Q: What does DFT (LDA) give for monoclinic Ge9SnSi2 (space group Cm)?
A: The ΔE_mix vs. R3m Ge3Si and R3m Ge3Sn is -1.872 meV per atom.